Task: estimate the r²SCAN result for a Ba8SnO6(100) slab (space group No. 38) (remark: on the Ba3SnO2 side of (100), C next to Ba, H to O).
Answer: adsorption energy ΔE_ads of CH4 dissociated into neighboring fragments, calculated with r2SCAN 0.36 eV